Calculated properties

## RbK₂PtO₂ [Pnnm]
r2SCAN results
electron effective mass m*: 12.00 mₑ

## K₃PmHo₂S₆ [C2/m]
r2SCAN+rVV10 results
electron effective mass m*: 0.55 mₑ